{"formula": "Ni3Ga", "case": "(111) slab, about 8 Å thick", "xc": "GGA-PBEsol", "theoretical band gap [eV]": 0.00}
{"formula": "Be3CdS3Se", "sg": "No. 160", "case": "(11-20) surface, 9.0 Å film", "xc": "r²SCAN", "electron affinity [eV]": 3.37}
{"formula": "Heusler LuCu2In", "sg": "No. 225", "case": "In-site Ag (AgIn), 1 in 8", "xc": "GGA-PBE", "lattice parameter along the a axis [Å]": 6.555, "mean distance between the dopant and its 8 nearest neighbours [Å]": 2.816, "change in cell volume per atom [%]": -0.356}
{"formula": "ordered Mg0.4Zn0.6S", "sg": "No. 8", "case": "neutral Zn antisite on the Mg site (ZnMg) (site 2 of 2), 30-atom cell, from the pure elements", "xc": "GGA-PBEsol", "formation energy [eV]": 1.17}